DFT results

[TASK] interstitial-type H defect near the interface of a monoclinic HfO2(001) layer on non-crystalline SiO2, 3.2 Å from interface 2 in a-SiO2, bonded to 1 O for q = +1 and to 1 Si for q = -1 (remark: one site in one model; its depth differs with its charge; the same calculation in HSE06 missed its lab check): effective correlation energy U (charge 0) = -2.55 eV
[HSE06 (relaxed in HSE06)] O_i in a-In-Ga-Zn-O (In:Ga:Zn = 5:1:6), at a site where it rests at charge 0 as a peroxide ion, with O bonded to Ga at 1.88 Å, In at 2.37 Å, and O bonded to Zn at 2.01 Å, Zn at 2.12 Å, In at 2.36 Å (remark: a learned potential made the glass; not checked against measurements, and a related check on crystals missed; one site in one model; includes a lasting rearrangement of the glass): effective correlation energy U = 0.25 eV
[HSE06] N on O's site in amorphous In-Ga-Zn oxide (In:Ga:Zn = 3:1:2), at an O site originally bonded to Zn at 1.93 Å, In at 2.17 Å, Zn at 2.22 Å, In at 2.26 Å (remark: a learned potential made the glass; not checked against measurements, and a related check on crystals missed; a single hole may be bound too weakly; one site in one model): effective correlation energy U = 0.10 eV
[DD-PBE0] one N atom replacing one O atom in amorphous In-Ga oxide (In:Ga atomic ratio 2:1), oxygen site, original nearest neighbors: Ga 1.81 Å, In 2.14 Å, In 2.28 Å (remark: a learned potential made the glass; not checked against measurements, and a related check on crystals missed; a single hole may be bound too weakly; one site in one model): effective correlation energy U = 0.68 eV
[HSE06 (relaxed in HSE06)] N on O's site in amorphous In-Ga-Zn oxide (In:Ga:Zn = 1:4:1), at an O site originally bonded to Ga at 1.83 Å, Ga at 1.92 Å, Ga at 2.15 Å (remark: a learned potential made the glass; not checked against measurements, and a related check on crystals missed; one site in one model; includes a lasting rearrangement of the glass): effective correlation energy U = -0.42 eV
[TASK] V_O near the a-HfO2/a-In3GaZn2O8 interface, a-In3GaZn2O8 side, 0.7 Å from interface 2, local coordination 1 Hf + 3 In (remark: one site in one model; not converged with the cell's size; a lower structure may be missing; the same calculation in HSE06 missed its lab check): effective correlation energy U (charge +1) = -0.89 eV
[HSE06 (relaxed in HSE06)] one N atom replacing one O atom in amorphous Ga-Zn oxide (Ga:Zn atomic ratio 1:2), 3-fold O site, pre-defect distances 1.83/1.85 Å to Ga and 1.99 Å to Zn (remark: a learned potential made the glass; not checked against measurements, and a related check on crystals missed; one site in one model): effective correlation energy U = 0.08 eV
[r2SCAN] N on O's site in amorphous In-Zn oxide (In:Zn = 1:5), at an O site originally bonded to Zn at 1.96 Å, Zn at 1.98 Å, Zn at 2.00 Å, In at 2.23 Å (remark: a learned potential made the glass; not checked against measurements, and a related check on crystals missed; a single hole may be bound too weakly; one site in one model; in a larger cell the conduction band may take its electrons; the holes would rather be in the valence band): effective correlation energy U = 0.67 eV